First-principles data

[r2SCAN] ferroelectric LiTaO3, Sc_{Li} defect, substitution level 1/8: substitution energy = 0.05 eV
[GAM] TaPd12Sn3 in P4/mmm, Sb_{Sn} defect (site 2 of 2), substitution level 1/6 (remark: doubtful: it includes the strain energy of another functional's geometry): substitution energy = 0.63 eV
[HSE06] Ti3Ag (100) in P4/nmm, 7.2 Å slab (remark: doubtful: the cells may differ in a second way, such as a distortion that only some of them made, so their differences needn't come from the stated change): vacuum work function = 3.46 eV
[HSE06] PdAg2F6 in P-31m, neutral F vacancy, 27-atom cell, from the pure elements (remark: doubtful: it includes the strain energy of another functional's geometry): E_form = 2.23 eV
[PET-OMAD-S (machine-learned potential)] L12 AuCu3, Nb_{Cu} defect, substitution level 1/24: substitution energy = 0.75 eV
[PBEsol] La3Al2Ga2 in Immm: bulk elastic modulus = 53 GPa
[PBEsol] Hf3Au2CuAl3 (10-10) in P-62m, 17.5 Å slab: surface energy = 2.02 J m⁻²
[r²SCAN+D3(BJ)] Ag3Al (001) in C2/c, 7.0 Å slab: vacuum work function = 4.65 eV
[LDA] Al6BP7 in R3m, Va_{Al}⁰ defect (site 2 of 6), 42-atom cell, chemical potentials of the pure elements (remark: doubtful: it includes the strain energy of another functional's geometry): E_form = 5.06 eV
[rev-vdW-DF2] ReSTe in F-43m, Sn substituting for Re, 1 in 16 (remark: doubtful: the moment doesn't fit the electron count, so bands are partly filled on this k-mesh): net spin magnetic moment per cell = 1.749 μ_B, maximum spin magnetic moment on a single atom = 0.441 μ_B
[PBEsol] Sn6GeSi3 in P1, neutral Si-on-Sn antisite (site 4 of 6), 30-atom cell: average DOS within approximately ±0.4 eV of the Fermi level = 0.152 states/eV per atom
[r²SCAN+D3(BJ)-ATM] Hf2Zr3Sb3 in P63/mcm, Va_{Zr}⁰ defect, 32 atoms/cell: average DOS within approximately ±0.4 eV of the Fermi level = 0.665 states/eV per atom